Calculated properties

* Ti4TaAl3 (No. 123): r2SCAN states at the Fermi level per eV per atom of its element (Ti 3d) 0.95, states at the Fermi level per eV per atom of its element (Ta 5d) 0.51, states at the Fermi level per eV per atom of its element (Al 3p) 0.18
* Ba2AgZn3Ge4 (No. 115): r2SCAN states at the Fermi level per eV per atom of its element (Ba 5d) 0.26, states at the Fermi level per eV per atom of its element (Ag 4d) 0.11, states at the Fermi level per eV per atom of its element (Zn 3d) 0.014, states at the Fermi level per eV per atom of its element (Ge 4s) 0.027, states at the Fermi level per eV per atom of its element (Ge 4p) 0.51
* Ba2Zn4GaSi3 (No. 115): r2SCAN states at the Fermi level per eV per atom of its element (Ba 5d) 0.27, states at the Fermi level per eV per atom of its element (Zn 3d) 0.013, states at the Fermi level per eV per atom of its element (Ga 4s) 0.079, states at the Fermi level per eV per atom of its element (Ga 4p) 0.41, states at the Fermi level per eV per atom of its element (Si 3p) 0.37
* ScTiNi4Ga2 (No. 187): r2SCAN states at the Fermi level per eV per atom of its element (Sc 3d) 0.68, states at the Fermi level per eV per atom of its element (Ti 3d) 1.28, states at the Fermi level per eV per atom of its element (Ni 3d) 0.44, states at the Fermi level per eV per atom of its element (Ga 4s) 0.026, states at the Fermi level per eV per atom of its element (Ga 4p) 0.64
* Ti5RhIr6 (No. 71): r2SCAN states at the Fermi level per eV per atom of its element (Ti 3d) 0.48, states at the Fermi level per eV per atom of its element (Rh 4d) 0.73, states at the Fermi level per eV per atom of its element (Ir 5d) 0.27
* Ca3La2Ru2 (No. 12): r2SCAN states at the Fermi level per eV per atom of its element (Ca 3d) 0.40, states at the Fermi level per eV per atom of its element (La 5d) 0.53, states at the Fermi level per eV per atom of its element (La 4f) 0.041, states at the Fermi level per eV per atom of its element (Ru 4d) 0.43
* Pd13Bi3 (No. 38): r2SCAN states at the Fermi level per eV per atom of its element (Pd 4d) 0.35, states at the Fermi level per eV per atom of its element (Bi 6s) 0.059, states at the Fermi level per eV per atom of its element (Bi 6p) 0.33
* AuHfN (I4/mmm): r2SCAN states at the Fermi level per eV per atom of its element (Au 5d) 0.040, states at the Fermi level per eV per atom of its element (Hf 5d) 0.22, states at the Fermi level per eV per atom of its element (N 2p) 0.046
* Ca2RhIr3Si4 (No. 115): r2SCAN states at the Fermi level per eV per atom of its element (Ca 3d) 0.34, states at the Fermi level per eV per atom of its element (Rh 4d) 0.25, states at the Fermi level per eV per atom of its element (Ir 5d) 0.42, states at the Fermi level per eV per atom of its element (Si 3p) 0.37
* ScIn2 (No. 141): r2SCAN states at the Fermi level per eV per atom of its element (Sc 3d) 0.96, states at the Fermi level per eV per atom of its element (In 5s) 0.047, states at the Fermi level per eV per atom of its element (In 5p) 0.28
* Y5Sn3Se (P63/mcm): r2SCAN states at the Fermi level per eV per atom of its element (Y 4d) 0.82, states at the Fermi level per eV per atom of its element (Sn 5s) 0.006, states at the Fermi level per eV per atom of its element (Sn 5p) 0.064, states at the Fermi level per eV per atom of its element (Se 4p) 0.050
* Zr5Mo (No. 123): r2SCAN states at the Fermi level per eV per atom of its element (Zr 4d) 1.25, states at the Fermi level per eV per atom of its element (Mo 4d) 1.51
* Pr3MnBi5 (P63/mcm): r²SCAN+rVV10 states at the Fermi level per eV per atom of its element (Pr 5d) 0.32, states at the Fermi level per eV per atom of its element (Mn 3d) 0.19, states at the Fermi level per eV per atom of its element (Bi 6s) 0.014, states at the Fermi level per eV per atom of its element (Bi 6p) 0.40
* Cs9Tl4O3 (No. 197): r2SCAN states at the Fermi level per eV per atom of its element (Tl 6s) 0.002, states at the Fermi level per eV per atom of its element (Tl 6p) 1.19, states at the Fermi level per eV per atom of its element (O 2p) 0.059
* FrGaGe (No. 187): r2SCAN states at the Fermi level per eV per atom of its element (Ga 4s) 0.00, states at the Fermi level per eV per atom of its element (Ga 4p) 0.012, states at the Fermi level per eV per atom of its element (Ge 4s) 0.00, states at the Fermi level per eV per atom of its element (Ge 4p) 0.031
* YMg5Rh (No. 63): r2SCAN states at the Fermi level per eV per atom of its element (Y 4d) 0.77, states at the Fermi level per eV per atom of its element (Rh 4d) 0.33
* Pd3CuZn12 (No. 123): r2SCAN states at the Fermi level per eV per atom of its element (Pd 4d) 0.15, states at the Fermi level per eV per atom of its element (Cu 3d) 0.064, states at the Fermi level per eV per atom of its element (Zn 3d) 0.007
* Pt7SnSi2 (No. 139): r2SCAN states at the Fermi level per eV per atom of its element (Pt 5d) 0.26, states at the Fermi level per eV per atom of its element (Sn 5s) 0.096, states at the Fermi level per eV per atom of its element (Sn 5p) 0.23, states at the Fermi level per eV per atom of its element (Si 3p) 0.22
* Eu4Cd2TlPb (P4/mmm): r2SCAN states at the Fermi level per eV per atom of its element (Pb 6p) 0.34
* hexagonal La2Co7: r2SCAN states at the Fermi level per eV per atom of its element (La 5d) 0.39, states at the Fermi level per eV per atom of its element (La 4f) 0.098, states at the Fermi level per eV per atom of its element (Co 3d) 1.01
* La3Ni2Sn3 (No. 63): r2SCAN states at the Fermi level per eV per atom of its element (La 5d) 0.47, states at the Fermi level per eV per atom of its element (La 4f) 0.056, states at the Fermi level per eV per atom of its element (Ni 3d) 0.39, states at the Fermi level per eV per atom of its element (Sn 5s) 0.017, states at the Fermi level per eV per atom of its element (Sn 5p) 0.24
* Sr2CoIr (No. 160): r²SCAN+rVV10 states at the Fermi level per eV per atom of its element (Sr 4d) 0.47, states at the Fermi level per eV per atom of its element (Co 3d) 0.59, states at the Fermi level per eV per atom of its element (Ir 5d) 0.36
* Sc2Ti4Ge3C3 (C2/c): r2SCAN states at the Fermi level per eV per atom of its element (Sc 3d) 0.42, states at the Fermi level per eV per atom of its element (Ti 3d) 0.66, states at the Fermi level per eV per atom of its element (Ge 4s) 0.015, states at the Fermi level per eV per atom of its element (Ge 4p) 0.17, states at the Fermi level per eV per atom of its element (C 2p) 0.042
* TiRh2Pt5 (No. 55): r2SCAN states at the Fermi level per eV per atom of its element (Ti 3d) 0.29, states at the Fermi level per eV per atom of its element (Rh 4d) 1.19, states at the Fermi level per eV per atom of its element (Pt 5d) 0.82
* cubic perovskite barium germanate (No. 221): r2SCAN states at the Fermi level per eV per atom of its element (Ba 5d) 0.00, states at the Fermi level per eV per atom of its element (Ge 4s) 0.00, states at the Fermi level per eV per atom of its element (Ge 4p) 0.00, states at the Fermi level per eV per atom of its element (O 2p) 0.011
* La11Cu4Si6 (No. 12): r2SCAN states at the Fermi level per eV per atom of its element (La 5d) 0.70, states at the Fermi level per eV per atom of its element (La 4f) 0.058, states at the Fermi level per eV per atom of its element (Cu 3d) 0.067, states at the Fermi level per eV per atom of its element (Si 3p) 0.16
* FePt5Cu2 (No. 139): r2SCAN states at the Fermi level per eV per atom of its element (Fe 3d) 0.38, states at the Fermi level per eV per atom of its element (Pt 5d) 0.53, states at the Fermi level per eV per atom of its element (Cu 3d) 0.20
* RuRhPt2 (No. 119): r2SCAN states at the Fermi level per eV per atom of its element (Ru 4d) 1.29, states at the Fermi level per eV per atom of its element (Rh 4d) 1.09, states at the Fermi level per eV per atom of its element (Pt 5d) 0.79
* LaCuAs (No. 194): r2SCAN states at the Fermi level per eV per atom of its element (La 5d) 1.72, states at the Fermi level per eV per atom of its element (La 4f) 0.097, states at the Fermi level per eV per atom of its element (Cu 3d) 0.13, states at the Fermi level per eV per atom of its element (As 4s) 0.003, states at the Fermi level per eV per atom of its element (As 4p) 0.098
* MgPd2PtB (No. 123): r2SCAN states at the Fermi level per eV per atom of its element (Pd 4d) 0.40, states at the Fermi level per eV per atom of its element (Pt 5d) 0.37, states at the Fermi level per eV per atom of its element (B 2p) 0.55
* Au4Ge2Bi3 (No. 2): r2SCAN states at the Fermi level per eV per atom of its element (Au 5d) 0.091, states at the Fermi level per eV per atom of its element (Ge 4s) 0.082, states at the Fermi level per eV per atom of its element (Ge 4p) 0.29, states at the Fermi level per eV per atom of its element (Bi 6s) 0.018, states at the Fermi level per eV per atom of its element (Bi 6p) 0.60
* K2RaPb4 (C2/c): r2SCAN states at the Fermi level per eV per atom of its element (Ra 6d) 0.12, states at the Fermi level per eV per atom of its element (Pb 6s) 0.022, states at the Fermi level per eV per atom of its element (Pb 6p) 0.20